First-principles data

A neutral Sn vacancy in SnSiO3 (space group R-3) (30-atom cell) was studied in HSE06, where its calculated max. energy gap near E_F equals 3.567 eV and its calculated energy gap between occupied and unoccupied states equals 0.000 eV.
Within HSE06, a neutral P-on-As antisite (site 2 of 2) in In2PAs (space group P1) (32-atom cell) is found to have a calculated max. energy gap near E_F of 0.861 eV and a calculated energy gap between occupied and unoccupied states of 0.861 eV.